DFT results

BaAg2F4 [I41/a]; r2SCAN; Vzz at the F nucleus 5.09 ×10²¹ V/m²; EFG asymmetry parameter η at the F site 0.35
Zn4PbSiTeO10 [Pnma]; r2SCAN; number of 2p electrons per oxygen atom in filled states 5.2; occupied O 2p band centre relative to the VBM -2.83 eV